Calculated properties

amorphous InGaZnO$_{4}$ surface with 6.9 OH groups per nm², band of the bend of OH bonded to Ga and In (the lower in wavenumber of 2 such; one mode per cell) at the reacting site after the step O-H* + O-Si(SiCl3)Cl2* → (O)2Si(SiCl3)Cl* + HCl (earlier: Si2Cl6 binds at O-H and loses Cl as HCl; SiCl3 = trichlorosilyl), 1.2 nm² supercell; r2SCAN+rVV10 (remark: such values missed their lab check in r2SCAN+rVV10; one small patch, and a learned potential made the glass; the product may have lower forms; less sure, as it couples to atoms that were held); harmonic normal-mode frequency: 485 1/cm
HfZrO4 (space group Pc), C on O's site next to Sr on Hf's site, polar orthorhombic phase, Hf and Zr in alternate (001) planes, charge -1, spin 1/2, on the O site with 2 Hf and 1 Zr at a mean 2.11 Å, about C1 symmetry, nucleus: Zr with 7 O at 2.05 to 2.30 Å, 3.55 Å from the atom with the most spin; DD-PBE0 on HSE06 geometries (remark: the isotropic part is numerically unsure by about 3 MHz; the isotropic part lacks core polarization); ⁹¹Zr isotropic hyperfine coupling constant: -5.99 MHz
dissociative step O$_{2}$* → 2 O* on the Ru(10$\bar{1}$5) slab precovered to 1.2 dmbd nm⁻², 1.69 nm² cell, dmbd: 2,3-dimethylbutadiene; r2SCAN+rVV10//rev-vdW-DF2 (remark: not checked against measurements; an adsorbed state may be short-lived; it may split as it lands); ΔE$_{rxn}$ (species adsorbed separately): -3.95 eV
the reaction MoO2(acac)2(g) + 3 H2O(g) → Mo(s) + 7/2 C2H4(g) + 3 HCHO(g) + 3 O2(g), acac: acetylacetonate; ωB97M-V with measured sublimation enthalpies (remark: this method missed its lab check); heat of reaction at 298 K (ΔH): 17.96 eV